Computed values

Compound & Symmetry & Case & Theory & Remark & Electron effective mass m* [m₀] & observed \\
\hline
C2H6N10O2 & P-1, no. 2 & +2% biaxial strain in the (001) plane, other dimensions held & r2SCAN+D4 & doubtful & 4.36 & - \\
ordered Al0.8In0.2P0.4Sb0.6 & Imm2, no. 44 & -0.75% uniaxial strain along [001] & WC & - & 0.38 & - \\
BaBi2HfO6 & R3, no. 146 & +0.75% shear strain between [0001] and [1-100] & PBEsol & doubtful & 0.85 & - \\
Al6As5Sb & P3m1, no. 156 & - & r2SCAN & - & 0.32 & - \\
6H-ZnS & - & - & GLLB-SC & - & 0.20 & ZnS (phase not stated): electron mass 0.28 m_e (300 K) \\
SiH4 & I-43m, no. 217 & -1.6% biaxial strain in the (111) plane & r2SCAN+rVV10 & doubtful & 0.81 & - \\
Sr2TeCl2 & P-3m1 & on the lattice of Ca2TeCl2 & HSE06+D3(BJ) & - & 0.43 & - \\
ordered HfMo0.5W0.5O5 & Pm, no. 6 & - & r2SCAN & - & 0.98 & - \\